DFT results

We ran r²SCAN on LaVON (P4/nmm) and found that its CIE L* is 68, its CIE 1976 a* coordinate is 7, its b* is 10 and its CIELAB chroma C* is 13.

When AgMg3Se4 (Pm-3m) is calculated with r²SCAN, the absorption cross section per unit volume of a small sphere in water from 400 to 700 nm is 6.1 μm²/μm³ and the absorption cross section per unit volume of a small sphere in water from 700 to 1350 nm is 22 μm²/μm³.

When Cs2NaNiCl6 (P-3m1) is calculated with r2SCAN+U+rVV10, the Vzz(Cl) is 17.0 ×10²¹ V/m², the chlorine electric field gradient (EFG) asymmetry parameter is 0.08, the modulus of the chlorine nuclear quadrupole coupling e²Qq/h is 33.5 MHz and the highest nuclear quadrupole resonance frequency of chlorine is 16.8 MHz.

When VW3Mo8 (Immm) is calculated with r²SCAN, the formation energy from the elements is 0.0 eV per atom.

When CeZrTaN3 (P21/m) is calculated with r²SCAN, the mean Bader basin volume V_Bader of Ce is 16.2 Å³, the mean Bader basin volume V_Bader of Zr is 12.0 Å³, the mean Bader basin volume V_Bader of Ta is 12.9 Å³ and the mean Bader basin volume V_Bader of N is 11.8 Å³.

We ran r²SCAN on La2Ni3AgAs4 (P-4m2) and found that its mean Bader basin volume V_Bader of La is 20.9 Å³, its mean Bader basin volume V_Bader of Ni is 13.6 Å³, its mean Bader basin volume V_Bader of Ag is 17.6 Å³ and its mean Bader basin volume V_Bader of As is 20.2 Å³.

We ran r²SCAN on Ti3Ni3GeSi2 (P-62m) and found that its single-crystal elastic constant C11 is 277 GPa, its single-crystal elastic constant C12 is 125 GPa, its single-crystal elastic constant C13 is 130 GPa, its single-crystal elastic constant C33 is 288 GPa and its single-crystal elastic constant C44 is 129 GPa.

We ran r²SCAN on Nd10Au3As8O10 (I4/m) and found that its Nd–O nearest-neighbor distance is 2.32 angstrom, its minimum As–As interatomic distance is 2.55 angstrom and its Au–As nearest-neighbor distance is 2.57 angstrom.

We ran r²SCAN on Tl2AlCr2S6 (C2/m) and found that its formation energy from the elements is -0.9 eV per atom.

We ran r²SCAN on CaRhP (I41md) and found that its Ca 3d partial density of states at the Fermi level per eV per Ca atom is 0.23, its Rh 4d partial density of states at the Fermi level per eV per Rh atom is 0.68 and its P 3p partial density of states at the Fermi level per eV per P atom is 0.47.

We ran r2SCAN+U on Li3MnV4O12 (P1) and found that its Vzz(Mn) is 3.93 ×10²¹ V/m², its manganese electric field gradient (EFG) asymmetry parameter is 0.60, its modulus of the manganese nuclear quadrupole coupling e²Qq/h is 31.4 MHz and its highest nuclear quadrupole resonance frequency of manganese is 8.87 MHz.

We ran r²SCAN on Sc4Co3Ni (P4/mmm) and found that its electronic DOS at the Fermi energy is 0.35 per eV per atom.